Calculations on the recoil ejection of Zn from the surface of bare wurtzite ZnO(10-10) (kick 25° from the outward normal at a random open azimuth to the Zn atom, which has 3 Zn-O bonds to the surface and lies 0.34 Å below the highest atom, 1.34 nm² cell at 0 K, one trajectory after a recoil of 9.671 eV) with r²SCAN molecular dynamics yield a force on Zn at 141.49 fs (positive back toward the surface) of 0.22 eV/Å and a force on Zn at 180.09 fs (positive back toward the surface) of 0.19 eV/Å. Calculations on the recoil ejection of Zn from the surface of bare amorphous InGaZnO4 (kick along the outward normal to the Zn atom, which has 3 Zn-O bonds to the surface and lies 1.55 Å below the highest atom, 1.16 nm² cell at 0 K, one trajectory after a recoil of 11.84 eV) with r²SCAN molecular dynamics (remark: a learned potential made the glass) yield a force on Zn at 8.98 fs (positive back toward the surface) of 2.27 eV/Å, a force on Zn at 18.62 fs (positive back toward the surface) of 3.34 eV/Å, a force on Zn at 27.28 fs (positive back toward the surface) of 3.96 eV/Å, a force on Zn at 38.97 fs (positive back toward the surface) of 3.67 eV/Å, a force on Zn at 52.67 fs (positive back toward the surface) of 2.66 eV/Å and a force on Zn at 68.83 fs (positive back toward the surface) of 2.21 eV/Å.